Calculated properties

1. monoclinic Dy2CuB8O16 (P21/c), calculated at 600 K: DFT-r2SCAN grain-interior phonon thermal conductivity parallel to a at 100 nm grain size 3.9 W/(m·K), κ_L ∥ b (within one 100 nm grain) 2.1 W/(m·K), κ_L along c in a single 100 nm grain 1.5 W/(m·K)